Simulation summary

r2SCAN+rVV10 run on α-cristobalite SiO2(101) with 4.9 NH2 per nm², etch step (*O)3Si(OH) + H2O(g) + H2O(g) → (*O)2Si(OH)2 + *OH + H2O(g) (H2O breaking the Si-O back bond, with a second H2O as the proton's relay), 1.63 nm² cell (remark: the surface is metastable, as it has a lower form) finished: r(Si–O) (newly formed bond, product) = 1.65 angstrom, r(O–H) (newly formed bond, product) = 0.98 angstrom
RPBE on r2SCAN geometries run on Al2Cu (I4/mcm), potassium diffusing by the vacancy mechanism, on Al's site, paired with a vacancy of Al, rich limits set by the pure elements or spontaneous vacancies, ignoring other compounds (remark: the same calculation in r2SCAN missed its lab check; diffusion in real samples may be far faster) finished: Q with thermal equilibrium vacancies (Cu-rich limit) = 1.48 eV, Q with thermal equilibrium vacancies (Al-rich limit) = 1.71 eV
r2SCAN+rVV10//rev-vdW-DF2 run on CH2CHCH2 on Si-terminated PtSi(011) (cell axes b < a < c) pre-covered with 12.7 Pt/nm², 1.58 nm² cell (remark: the same calculation in rev-vdW-DF2 missed its lab check on clean surfaces; the surface itself rearranges; the layer rearranges into a lower form than its reference; the layer has a lower arrangement that the search missed; the layer is metastable) finished: formation energy with CH4(g) and H2(g) as reference states = 1.96 eV
DFT (PBEsol) run on diffusion of the pair of substitutional Pt and a vacancy on Ni sites along the Σ5 (310)[001] symmetric tilt grain boundary in CsCl-type NiAl (remark: not checked against measurements) finished: segregation energy relative to the same defect in bulk NiAl (negative = favourable) = -0.53 eV
PBE0-D3(BJ)//ωB97X-D3(BJ) run on reactant complex of the gas-phase oxidative addition Ir(Me-amd)(CO) + SiH2Cl2 → Ir(Me-amd)(SiH2Cl)Cl(CO), singlet; Me-amd: N,N'-dimethylacetamidinate (remark: not checked against measurements) finished: ΔH(298 K) relative to separated reactants = -20.6 kJ mol⁻¹
r2SCAN-D4//ωB97X-D3(BJ) run on gas-phase ion-pair formation e⁻ + SbCl3(NMe3) → SbCl2(NMe3)⁺ + Cl⁻ + e⁻ (remark: not checked against measurements) finished: thermochemical threshold at 0 K = 5.98 eV
r2SCAN+rVV10 run on hydrogenated amorphous silicon carbide (SiC:H) with 42% H (modelled as Si40C44H60), reaction Si-C + H2S → Si-SH + H-C of one molecule with one Si-C bond, at one 1.9 Å bond picked as typical, with the attacked Si bonded to 4 C, and the leaving C to 2 H and 2 Si at angles of 106°, 108° and 109° to the bond, with the molecule beside it, before it reacts (remark: the glass is a bond-switching model) finished: net Bader charge of the silicon atom under attack = 2.76 e, Bader charge on the leaving C atom = -1.39 e, Bader effective charge of the S atom originating from the molecule = 0.04 e, Bader charge of the transferred hydrogen = -0.02 e
PBEsol ΔSCF on r2SCAN+rVV10 geometries run on F-terminated amorphous HfO2 (6.7 F nm⁻²), Cl atom (bonded to Ta; one of 3 alike) of intact adsorbed TaCl5, coverage 0.84 per nm² (remark: not checked against measurements; one small patch, and a learned potential made the glass; the surface is metastable, as it has a lower form) finished: Cl 2p3/2 core-level shift vs. the mean of the 5 Cl atoms bonded to Ta in gas-phase TaCl5 = -0.47 eV
LAK on r2SCAN geometries run on amorphous indium-zinc oxide (1:2 In:Zn), In atom (bonded to 6 O; 3.73 Å from the defect) at an O vacancy with one H 2.5 Å away (charge -1; as H on metal; the missing O was bonded to 1 In and 3 Zn; the metals nearest to the vacant site are In at 1.6 Å, Zn at 1.8 Å, Zn at 1.8 Å, Zn at 2.1 Å and In at 3.4 Å) (remark: such values missed their lab check, which had only other elements; a learned potential made the glass; it may ionize in a larger cell; metals trap two of the electrons, and in HSE06 such forms are almost never as stable as charge +1) finished: ¹¹⁵In quadrupolar coupling constant C_Q = -140 MHz
harmonic transition-state theory on RPBE//rev-vdW-DF2 run on reaction Co(tmeda)Cl2* → Co(CH3N(CH3)CH2CHN(CH3)CH3)Cl2* + H* on Si-terminated CoSi2(111) precovered with 5.4 CH3 per nm², 1.49 nm² cell, tmeda: tetramethylethylenediamine (remark: the surface itself rearranges; only an estimate, as no saddle converged; may be too fast, as any rise to the separated fragments isn't counted) finished: log10 of the rate constant of the forward reaction in s⁻¹ at 200 °C = -3.7, log10 of the rate constant of the forward reaction in s⁻¹ at 300 °C = -1.0, log10 of the rate constant of the forward reaction in s⁻¹ at 400 °C = 1.0
r2SCAN+rVV10 run on bilayer of GaSe-type Ga2SSe (S-Ga-Ga-Se from the bottom) on HfS2 in AbC BccB stacking, sites lettered from the bottom, anions in capitals, strained to a common lattice (remark: not checked against measurements) finished: calculated band gap = 1.22 eV
r2SCAN on r2SCAN+rVV10 geometries run on amorphous phase of GeSe, reaction Ge-Ge + H2 → Ge-H + H-Ge of one molecule with one Ge-Ge bond, mean over 3 typical bonds (remark: barely checked against measurements; a learned potential made the glass; probably about 0.2 eV too low, to judge by coupled cluster on molecules; many such bonds gave no path; a higher saddle may lie on the way) finished: E_act with respect to the molecule's most favorable state next to the bond = 1.16 eV
LDA on r2SCAN+rVV10 geometries run on free-standing (-111) slab of monoclinic (P21/c) Hf0.5Zr0.5O2 with 6 cation layers, Hf and Zr in alternate planes, with 2 H2O taken up on each face per 44 Å² cell (remark: not checked against measurements) finished: energy measured from the monoclinic (P21/c) bulk and a reservoir of free H2O at 0 K = 26.3 meV per cation
r2SCAN with semicore states run on amorphous gallium-zinc oxide (1:1 Ga:Zn), O atom (bonded to 2 Ga and 1 Zn at 1.83 to 1.90 Å) (the higher in coupling of 2 such), defect-free, quenched sample 8 (remark: such values missed their lab check; a learned potential made the glass) finished: ¹⁷O quadrupole coupling C_Q (eQV_zz/h) = 5.90 MHz
LAK on r2SCAN geometries run on amorphous indium-zinc oxide (1:1 In:Zn), O atom (bonded to 2 In and 2 Zn; 3.44 Å from the defect) at interstitial H (charge +1; as a hydroxyl; nearest metals Zn at 2.5 Å, Zn at 2.5 Å, Zn at 2.5 Å, In at 2.7 Å and In at 2.8 Å) (remark: such values missed their lab check; a learned potential made the glass; includes a lasting rearrangement of the glass) finished: ¹⁷O quadrupole coupling C_Q (eQV_zz/h) = 1.90 MHz
RPBE//rev-vdW-DF2 run on Ni(iPr-dad)2 adsorbed on Ni/Si-terminated NiSi(111) precovered with 7.8 Ni per nm², 1.54 nm² cell, iPr-dad: 1,4-diisopropyl-1,4-diazabutadiene (remark: the same calculation in rev-vdW-DF2 missed its lab check on clean surfaces; it binds differently on the clean surface) finished: E_ads − E_ads(clean surface), positive if weaker = -1.10 eV
r2SCAN + transition-state theory run on interstitial H in amorphous In-Ga-Zn oxide (In:Ga:Zn = 3:1:1), 168-atom sample no. 3 (remark: a learned potential made the glass; not checked against measurements) finished: kinetic isotope effect for diffusion, DH/DD, at 100 °C = 1.6, kinetic isotope effect for diffusion, DH/DD, at 200 °C = 1.4
HISS run on indium substituting for aluminum near the interface of amorphous Al2O3 on amorphous InGa3Zn2O8, 0.1 Å into the amorphous InGa3Zn2O8 from interface 1, at a site bonded to 5 O, Fermi level at the VBM of amorphous InGa3Zn2O8, against tetragonal In and fcc Al (remark: one site in one model; a hybrid's energy for a metal is a doubtful reference; not checked against measurements) finished: formation energy of the 0 charge state = 4.99 eV
PBEsol on HSE06 geometries run on AlN, gallium-carbon pair (Ga_Al–C_N), charge 0, spin 1/2, about C1 symmetry, nucleus: Ga with 1 C at 1.93 Å and 3 N at 1.95 to 1.96 Å, part of the defect, 1.93 Å from the atom with the most spin finished: ⁶⁹Ga quadrupole coupling constant = -26.9 MHz, spin density integrated over the atom's Voronoi cell = 0.001 electrons
RPBE on r2SCAN geometries run on CHf (Fm-3m), palladium impurity atoms dissolved, rich limits set by the pure elements or spontaneous vacancies, ignoring other compounds (remark: not checked against measurements) finished: equilibrium activation energy for diffusion by the interstitial mechanism, relative to its most stable site (Hf-rich limit) = 6.04 eV, equilibrium activation energy for diffusion by the interstitial mechanism, relative to its most stable site (C-rich limit) = 5.48 eV
PBEsol on r2SCAN geometries run on TaC (Fm-3m), interstitial Ga (remark: not checked against measurements; it pushes an atom of C off its site) finished: solution energy of Ga relative to bulk Ga = 8.68 eV
transition-state theory with Eckart tunneling on r2SCAN-D4//ωB97X-D3(BJ) run on the gas-phase protolysis Si(CH3)2(N(CH3)2)(OH) + H2O → Si(CH3)(N(CH3)2)(OH)2 + CH4 (remark: the same calculation in ωB97M-V missed its lab check on rates) finished: log10(k∞/cm³ molecule⁻¹ s⁻¹) at 100 °C = -36.7, log10(k∞/cm³ molecule⁻¹ s⁻¹) at 200 °C = -32.2, log10(k∞/cm³ molecule⁻¹ s⁻¹) at 300 °C = -29.1, log10(k∞/cm³ molecule⁻¹ s⁻¹) at 400 °C = -27.0
RPBE ΔSCF on r2SCAN+rVV10 geometries run on bare W(110), surface W atom (bonded to 10 W, and to N of the adsorbate; 0.2 Å above the adsorbate-free surface's top heavy atom; one of 3 alike) beside intact adsorbed SiH(NMe2)3, coverage 0.88 per nm² (remark: its lab check passed, but had no case like this; at best metastable, as a reacted form is lower) finished: W 4f7/2 BE (vs. EF, one-point calibration to experiment) = 31.36 eV, ΔEB(W 4f7/2) relative to the substrate line = -0.03 eV
DD-PBE0 on HSE06 geometries run on beta-Ga2O3 (C2/m), titanium-aluminum pair (Ti_Ga–Al_Ga), charge 0, spin 1/2, on the Ga site with 6 O at a mean 2.00 Å and the Ga site with 6 O at a mean 2.00 Å, about C1 symmetry, nucleus: Al with 6 O at 1.87 to 2.00 Å, part of the defect, 3.04 Å from the atom with the most spin (remark: rough, as it's sensitive to the k-mesh; the isotropic part lacks core polarization) finished: ²⁷Al Fermi contact coupling A_iso = 23.2 MHz, ²⁷Al dipolar hyperfine coupling b (A∥ = a_iso + 2b) = 1.04 MHz